DFT results

compound	symmetry	system	method	work function [eV]	observed
orthorhombic NbWO$_4$ (010) surface	#65	14.1-Å-thick slab	GGA-PBE	5.07	-
Ni$_3$Fe$_2$	-	slab cut parallel to the (001) plane, approx. thickness: 13 Å, orientation: {110} (parent cubic basis), substitution: Pt for outermost Ni	r²SCAN	4.84	-
WS$_2$	-	2D sheet	RPBE	5.61	-
tetragonal rutile VO$_2$ (100) surface	-	9.1-Å-thick slab	GGA-PBEsol	5.74	VO2 (P21/c): work function = 4.81 eV